DFT results

| formula | symmetry | system | functional | remark | result | experiment |
|---|---|---|---|---|---|---|
| zinc blende Sn<sub>0.5</sub>Ge<sub>0.5</sub> | - | neutral F interstitial, 32-atom simulation cell | GGA-PBE | - | maximum host-atom displacement 0.025 Å | - |
| CaPbSn2 | P2/m | neutral Sn vacancy (site 3 of 4), 24-atom cell, from the pure elements | MACE-MPA-0 (machine-learned potential) | - | E<sub>f</sub> 0.63 eV | - |
| ordered Ta<sub>0.5</sub>Nb<sub>0.5</sub>SeTe | No. 187 | Se-site Bi, site fraction 1/8 | GGA-PBE | doubtful: it includes the strain energy of another functional's geometry | ΔE<sub>sub</sub> 2.21 eV | - |
| ordered CsIn<sub>0.5</sub>Al<sub>0.5</sub>Cl<sub>3</sub> | No. 225 | - | GGA-PBE | - | enthalpy of formation -1.64 eV/atom | - |
| MgAgAs-type LuNiSb | - | Lu-site Hf, site fraction 1/8 | GGA-PBEsol | - | cell length a 6.161 Å; mean dopant–neighbour distance over the 4 closest atoms 2.579 Å; relative change in mean atomic volume -1.061 % | - |
| HfNiSi<sub>4</sub> | No. 166 | (11-20) slab, d<sub>slab</sub> = 7.3 Å | GGA-PBEsol | - | specific surface energy 1.61 J/m² | - |
| cadmium monoxide | No. 225 | - | optB88-vdW | - | bulk modulus 150 GPa | bulk modulus = 140 GPa |
| Si<sub>2</sub>CGe | No. 160 | C-site As (site 2 of 2), site fraction 1/8 | GGA-PBEsol | - | cell length a 3.527 Å; mean dopant–neighbour distance over the 4 closest atoms 2.417 Å; relative change in mean atomic volume 6.202 % | - |
| ordered In<sub>0.5</sub>Al<sub>0.5</sub>As<sub>0.5</sub>Sb<sub>0.5</sub> | No. 160 | (11-20) slab, d<sub>slab</sub> = 8.6 Å | optB88-vdW | - | E<sub>vac</sub> − E<sub>CBM</sub> 4.10 eV | - |
| alpha-Ga2O3 | R-3c | (0001) surface, 6.7 Å film | CHGNet 0.3.0+D3(BJ) (machine-learned potential) | - | specific surface energy 0.87 J/m² | - |
| BaSrBi | No. 44 | - | PET-MAD-S 1.6+D3(BJ) (machine-learned potential) | - | enthalpy of formation -0.99 eV/atom | - |
| Mg6ZnS7 | R-3m | Al substituting for Mg (site 2 of 3), 16.7% Al | DFT-LDA | doubtful | calculated largest gap near E<sub>F</sub> 0.866 eV | - |
| TaW<sub>3</sub>Ge<sub>4</sub>Si<sub>4</sub> | No. 8 | - | r2SCAN meta-GGA | - | density of states within about 0.4 eV of the Fermi energy 0.220 states/eV per atom; ΔH<sub>mix</sub> relative to WGeSi (Cm) and TaGeSi (Cm) -6.448 meV/atom | - |
| Zr<sub>4</sub>CAs<sub>4</sub> | No. 139 | (100) slab, d<sub>slab</sub> = 4.6 Å | PET-OMAD-S (machine-learned potential) | - | specific surface energy 0.71 J/m² | - |
| PbSO3 | P21/m | (010) surface, 5.3 Å film | GGA-PBEsol | - | specific surface energy 0.30 J/m² | - |
| ordered Si<sub>0.5</sub>Ge<sub>0.5</sub> | No. 186 | neutral Li interstitial, Si-rich limit, 32-atom supercell | PET-MAD-S 1.6 (machine-learned potential) | - | E<sub>f</sub> -0.19 eV | - |